splitting of adsorbed H2 into 2 adsorbed hydrogen atoms on the molybdenum (110) surface carrying 1.1 C6H6 species per square nanometer, 1.75 nm² cell by rev-vdW-DF2 (remark: this method missed its lab check on clean surfaces' barriers; the clean surface's cell may differ in width) => TS energy shift, covered minus clean surface, gas-referenced 0.02 eV
the reaction Ru(C6H6)(chd)* → Ru(cyclo[CCHCHCHCHCH])(chd)* + H* on Ru(0001) precovered with 7.5 O per nm², 1.59 nm² cell, chd: 1,3-cyclohexadiene by RPBE//rev-vdW-DF2 (remark: the barrier may be too high, as the path starts above the reactants' lowest state) => TS energy shift, covered minus clean surface, gas-referenced 0.74 eV